AgInTe2 [I-42d] by QSGW with the vertex → bandgap Eg (QSGW + vertex) 1.21 eV, lowest direct QP bandgap (QSGW incl. vertex correction) 1.21 eV; vs experiment: band gap 1.0 eV (bulk), smallest direct gap 1.12 eV (300 K, absorption)
orthorhombic Co₂RuSi₂ [Pmma] by r2SCAN → enthalpy of formation -0.19 eV per atom